DFT results

| Compound | System | Theory | Remark | Fermi contact term for ¹¹⁵In [MHz] | ¹¹⁵In hyperfine interaction along the principal axis of weakest coupling [MHz] | Intermediate-magnitude principal value of the ¹¹⁵In hyperfine tensor [MHz] | ¹¹⁵In A-tensor principal value (largest by absolute value) [MHz] |
|---|---|---|---|---|---|---|---|
| non-crystalline InGaZnO4 formed by cooling at 3 kelvin per picosecond | In atom (neighbours O at 2.01, 2.03, 2.17 and 2.54 Å; H at 1.82 Å; nearest metal Ga at 2.97 Å; 1.62 Å from the defect) at an O vacancy holding one H (charge 0; as H on metal; the missing O was bonded to 2 In, 1 Ga and 1 Zn; nearest metals In at 1.6 Å, Ga at 2.3 Å, Zn at 2.3 Å, In at 2.4 Å and Ga at 3.4 Å) | LAK on r2SCAN geometries | not checked against measurements; a learned potential made the glass; it may ionize in a larger cell; the isotropic part lacks core polarization; this form is never the stable one in HSE06 | -80.4 | -64.4 | -87.6 | -89.2 |